Simulation summary

When tetragonal EuSe2 [P4/nmm, no. 129] is calculated with DFT-r2SCAN, the elongation of the equilibrium crystal shape is 1.01, the flatness of the equilibrium crystal shape is 1, the average surface energy γ_avg of the Wulff particle is 0.41 J m-2, the nanoparticle formation energy (size 5 nm) is -1.494 eV atom⁻¹ and the contribution of {001} to the surface area of the equilibrium crystal shape (ECS) is 21 %.